First-principles data

When Au on the Ti site in B2 TiCo (Pm$\bar{3}$m, no. 221) (sublattice concentration 1/16) is calculated with r2SCAN meta-GGA, the energy of substitution is 0.7 eV.
When Al on the Si site (site 4 of 7) in trigonal GeSi$_{7}$C$_{7}$Sn (P3m1, no. 156) (sublattice concentration 1/21) is calculated with DFT (PBEsol), the energy of substitution is -1.1 eV.
We ran PET-OMAD-S (machine-learned potential) on Si on the Ga site (site 2 of 3) in orthorhombic ordered Ga$_{0.875}$Al$_{0.125}$As (Fmm2, no. 42) (sublattice concentration 1/14) and found that its energy of substitution is 0.7 eV.
We ran PET-MAD-S 1.6 (machine-learned potential) on S on the Se site (site 7 of 8) in triclinic Ta$_{2}$WMoSe$_{8}$ (P1, no. 1) (sublattice concentration 1/16) (remark: doubtful: it includes the strain energy of another functional's geometry) and found that its energy of substitution is -0.4 eV.
We ran r2SCAN meta-GGA on Ru on the Mo site in tetragonal La$_{2}$MoO$_{6}$ (I4$_{1}$/acd, no. 142) (sublattice concentration 1/4) and found that its energy of substitution is 5.7 eV.
When In on the Nb site in trigonal NbS (P$\bar{3}$m1, no. 164) (sublattice concentration 1/18) is calculated with HSE06 hybrid DFT (remark: doubtful: it includes the strain energy of another functional's geometry), the energy of substitution is 3.0 eV.
We ran DFT-LDA on Ga on the Al site in orthorhombic Zn$_{2}$AlNO$_{2}$ (Cmc2$_{1}$, no. 36) (sublattice concentration 1/6) (remark: doubtful: it includes the strain energy of another functional's geometry) and found that its energy of substitution is 2.3 eV.
When Sc on the Ti site (site 1 of 2) in monoclinic Ti$_{3}$V$_{2}$CrC$_{6}$ (C2/m, no. 12) (sublattice concentration 1/6) is calculated with PET-OMat-S (machine-learned potential), the energy of substitution is 0.8 eV.
We ran DFT (PBEsol) on Mn substituting for Mg in MgTaPd6 (P4/mmm) (1 in 4) and found that its energy of substitution is 1.3 eV.
We ran PET-OMat-S (machine-learned potential) on Pt on the S site (site 1 of 3) in monoclinic TiS$_{3}$ (P2$_{1}$/m, no. 11) (sublattice concentration 1/24) (remark: doubtful: it includes the strain energy of another functional's geometry) and found that its energy of substitution is 1.1 eV.
We ran r²SCAN+SOC on Nb substituting for Ta in D022 TaAl3 (I4/mmm) (1 in 9) and found that its energy of substitution is -0.5 eV.
When platinum substituting for ruthenium in ordered RuCl2.5I0.5 (Amm2) (1 of 8 replaced) is calculated with r²SCAN+rVV10, the energy of substitution is 0.8 eV.
When Ni on the Ga site in Cr$_{2}$GaC MAX phase (sublattice concentration 1/8) is calculated with HSE06 hybrid DFT (remark: doubtful: it includes the strain energy of another functional's geometry), the energy of substitution is 0.9 eV.
We ran r²SCAN+rVV10 on Ca on the Na site (site 1 of 2) in rhombohedral Na$_{2}$SrSnCl$_{6}$ (R3, no. 146) (sublattice concentration 1/8) and found that its energy of substitution is -0.1 eV.
When Au on the Mg site in tetragonal MgHg$_{2}$Zn$_{2}$Te$_{5}$ (I$\bar{4}$m2, no. 119) (sublattice concentration 1/5) is calculated with DFT (PBEsol), the energy of substitution is 2.2 eV.
We ran HSE06 hybrid DFT on Zn on the Pt site in cubic PtAg$_{3}$ (Pm$\bar{3}$m, no. 221) (sublattice concentration 1/8) (remark: doubtful: it includes the strain energy of another functional's geometry) and found that its energy of substitution is -0.2 eV.